Simulation summary

Compound & Space group & Method & Result \\
\hline
PbGd2I2 & P-3m1 & r2SCAN+rVV10 & Gd 4f-band center vs. VBM (occupied states) -5.90 eV; number of 5p electrons per iodine atom in filled states 5.3; I 5p-band center vs. VBM (occupied states) -3.93 eV \\
K₅SnAs₃ & P2₁/c, monoclinic & r2SCAN+rVV10 & As 4s-band center vs. VBM (occupied states) -9.30 eV; number of 4p electrons per arsenic atom in filled states 4.4; As 4p-band center vs. VBM (occupied states) -0.99 eV \\
Li3AgTh2Te6 & C2/m & r2SCAN+rVV10 & Te 5s-band center vs. VBM (occupied states) -10.44 eV; number of 5p electrons per tellurium atom in filled states 4.7; Te 5p-band center vs. VBM (occupied states) -2.06 eV \\
LaCrS₃ & Pnma, orthorhombic & r2SCAN meta-GGA & S 3p-band center vs. VBM (occupied states) -3.10 eV \\
AgBi2CuSe4 & Pmn21 & r2SCAN+rVV10 & Cu 3d-band center vs. VBM (occupied states) -1.92 eV; number of 4p electrons per selenium atom in filled states 4.6; Se 4p-band center vs. VBM (occupied states) -3.15 eV \\
Cs₃Li₂NpBr₉ & P-3m1, trigonal & r2SCAN+U & Br 4p-band center vs. VBM (occupied states) -1.45 eV \\
Cs₂NaAlAs₂ & Ibam, orthorhombic & r2SCAN+rVV10 & As 4p-band center vs. VBM (occupied states) -1.36 eV \\
CsCeSnS4 & P21/m & r2SCAN+rVV10 & Sn 5s-band center vs. VBM (occupied states) -9.36 eV; number of 5p electrons per tin atom in filled states 2.0; number of 3p electrons per sulfur atom in filled states 4.7; S 3p-band center vs. VBM (occupied states) -2.89 eV \\